DFT results

ScAl7N8 (Cm), K on Al's site, an ordered alloy, on the 2a site with 4 N neighbours at a mean 1.91 Å
functional: DD-RSH-CAM
remark: a lower state may be missing
zero-phonon line for electron capture in charge state -1: 3.24 eV
E$_{rel}$ (e⁻ capture at q = -1): 0.90 eV
average phonon energy for electron capture in charge state -1: 74 meV
HR factor S, lower limit (e⁻ capture, charge state -1): 12.2
classical activation energy for non-radiative electron capture by a centre of charge -1: 1.52 eV
free-to-bound emission peak (radiative electron capture, initial q = -1): 2.34 eV